With r2SCAN+rVV10, we obtain for an antipolar Pbca HfO2 (100) slab in vacuum (6 cation layers) (indexed on a 10.0 × 5.2 × 5.0 Å cell, with 2 HF taken up on each face per 26 Å² cell) (remark: not checked against measurements) a mean cation Bader charge in cation layer 1 (counted from the surface, mean of both faces) of 2.70 e, a mean cation Bader charge in cation layer 2 (counted from the surface, mean of both faces) of 2.66 e and a mean cation Bader charge in cation layer 3 (counted from the surface, mean of both faces) of 2.66 e. Calculations on a free-standing (011) film of 8 cation layers cut from polar orthorhombic (Pca21) Hf0.5Zr0.5O2 (polar axis c, Hf and Zr in alternate planes, with 1 NH3 taken up on each face per 37 Å² cell) with r2SCAN+rVV10 (remark: not checked against measurements; it may have no barrier to the lower form; only metastable) yield a mean cation Bader charge in cation layer 1 (counted from the polarization's positive face) of 2.60 e, a mean cation Bader charge in cation layer 2 (counted from the polarization's positive face) of 2.67 e, a mean cation Bader charge in cation layer 3 (counted from the polarization's positive face) of 2.66 e, a mean cation Bader charge in cation layer 4 (counted from the polarization's positive face) of 2.67 e, a mean cation Bader charge in cation layer 5 (counted from the polarization's positive face) of 2.67 e and a mean cation Bader charge in cation layer 6 (counted from the polarization's positive face) of 2.67 e. Calculations on a free-standing (101) slab of polar orthorhombic (Pca21) ZrO2 with 8 cation layers (polar axis c, with 1 × (O replaced by NH) on each face per 37 Å² cell) with r2SCAN+rVV10 (remark: not checked against measurements; it may have no barrier to the lower form; only metastable) yield a mean cation Bader charge in cation layer 1 (counted from the polarization's positive face) of 2.56 e, a mean cation Bader charge in cation layer 2 (counted from the polarization's positive face) of 2.64 e, a mean cation Bader charge in cation layer 3 (counted from the polarization's positive face) of 2.68 e, a mean cation Bader charge in cation layer 4 (counted from the polarization's positive face) of 2.68 e, a mean cation Bader charge in cation layer 5 (counted from the polarization's positive face) of 2.68 e and a mean cation Bader charge in cation layer 6 (counted from the polarization's positive face) of 2.69 e.